Computed values

(-111) facet of monoclinic HfO2, bare before replacement of O by 2 Cl at 5.3 nm⁻², recoil ejection of HfCl2 from the surface, whole-group outward normal kick of HfCl2 (shared ligands counted), surface bonds 4 Hf-O + 2 Cl-Hf, Hf depth 5.73 Å below the highest atom, 1.31 nm² cell at 0 K
functional: HSE06 on r2SCAN geometries
remark: not checked against measurements; may be of another electronic state than r2SCAN's
E_removal (neutral HfCl2 to infinite separation, unrelaxed): 17.88 eV